[r2SCAN+rVV10] pyridine adsorbed on GaN(0001), with OH on three in four of the top Ga atoms and H2O on the rest, molecularly adsorbed at 0.95 per nm² (remark: the slab has an unscreened polarization field; the surface is metastable, as it has a lower form): d_min(N_ads-H_surf) = 1.15 Å, shortest H···O hydrogen-bond distance (adsorbate N-H donor) = 1.34 Å